DFT results

1. ordered SnS$_{1.5}$Se$_{0.5}$ (space group Cm, no. 8), two-dimensional structure, 4L: HSE06@PBE theoretical band gap 1.5 eV
2. copper, (001)-oriented film, ca. 14 Å thick, outermost copper exchanged for palladium: WC E$_{vac}$ − E$_F$ 5.3 eV
3. 2H-MoTe2 (space group P63/mmc), sheet, 1 layer: r2SCAN+rVV10 mean nearest-neighbour (NN) spacing 2.719 Å, thickness between the outermost atoms 3.588 Å, a-axis lattice constant 3.539 Å
4. intermetallic FeCo$_2$ (space group Cmcm, no. 63), (001) face, 4.1 Å thick: EAM (force field) surface energy 1.8 J/m²
5. pyrite-type CdSe2 (space group Pa-3): HSE06@PBE theoretical max. energy gap near E$_F$ 1.370 eV, theoretical E$_{gap}$ (HOMO-LUMO) 1.370 eV
6. HfZr2N3 (space group I4/mmm): PET-OMat-S (machine-learned potential) polycrystalline shear modulus in the Voigt-Reuss-Hill approximation 130.3 GPa, Young's modulus (Voigt–Reuss–Hill average) 331.1 GPa, second-order elastic constant C$_{11}$ 413.8 GPa, second-order elastic constant C$_{12}$ 201.9 GPa, second-order elastic constant C$_{13}$ 117.5 GPa, second-order elastic constant C$_{33}$ 461.3 GPa
7. Zr4CN (space group Cmmm), (100) surface, 7.6 Å film: WC density of states within about 0.2 eV of the Fermi energy 0.753 states/eV per atom
8. Ti$_3$CN$_2$ (space group P-3m1, no. 164), neutral $\mathrm{V_{Ti}}$ center (next to 6 N), supercell size: 24 atoms, reference: pure elements: PBE E$_{form}$ 4.0 eV
9. beryllium zinc sulfide (BeZn$_3$S$_4$) (space group R3m, no. 160), neutral $\mathrm{V_{Zn}}$ center (site 2 of 3), supercell size: 32 atoms, reference: pure elements: PET-OMAD-S (machine-learned potential) E$_{form}$ 4.0 eV
10. GeSn$_2$N$_4$ (space group Pm, no. 6), $\mathrm{S_{N}}$ center (site 8 of 8), substitution level 1/16: PET-OMat-S (machine-learned potential) substitution energy E$_{sub}$ 0.7 eV
11. α-aluminum fluoride, $\mathrm{Si_{Al}}$ center, substitution level 1/8: r2SCAN substitution energy E$_{sub}$ 6.8 eV
12. ordered W$_{0.25}$Mo$_{0.75}$ (space group R-3m, no. 166): PBE mean atomic volume 16 Å³ per atom